First-principles data

[HSE06 hybrid DFT] BaCaSe6 [Amm2, orthorhombic]: electron band mass = 0.30 m₀
[DFT (PBEsol)] InAlP2 [P-4m2, tetragonal], (001) in-plane biaxial strain of +2%: lowest optical-branch frequency at the BZ center (negative for an imaginary mode) = 99.51 cm-1, isotropic average of the lattice thermal conductivity tensor at 300 K = 33.48 W/m-K, lattice thermal conductivity perpendicular to the c axis at 300 K = 37.65 W/m-K, c-axis phonon thermal conductivity κph at T = 300 K = 25.15 W/m-K, direction-averaged lattice contribution to the thermal conductivity at 300 K with every element isotopically pure = 33.56 W/m-K
[r2SCAN meta-GGA] Ba2SbZnN [P4/mmm, tetragonal]: bulk modulus B = 43 GPa
[r2SCAN meta-GGA] FeRh2In [P4/mmm], at 3 GPa: volume change = -1.556 %